DFT results

Q: What does r2SCAN give for the (110) surface of Mg2Ni2Ga (space group C2/c) (no spin)?
A: The electron work function is 3.56 eV.

Q: What does AMSET (on r2SCAN's bands) give for K2PbO3 (space group Cmc21)?
A: The electron drift mobility in the photodiode is 23.2 cm²/Vs and the hole mobility in the photodiode is 0.3 cm²/Vs.